{"formula": "monoclinic Mn₁₅ZnO₄F₂₄", "sg": "Cm, monoclinic", "xc": "r2SCAN+U", "modulus of rigidity (G) [GPa]": 39, "Young's modulus [GPa]": 105}